Simulation summary

crystal; case; theory; remark; bulk-to-segregation-site energy difference for the solute, substitutional in bulk CuAl2 as reference (negative = exothermic segregation) [eV]
P substituting for Cu at the coincidence interface of Al-terminated θ-CuAl2(001) with N-terminated WC-type TaN(0001); substitution at the most compressed Cu site, coverage one solute per 1.08 nm², 3 and 15 surface cells matched, relative rotation 15°, TaN strained 0.1% and -3.7%; r²SCAN; "not checked against measurements; an idealized interface, with no sites tried inside the TaN"; -0.51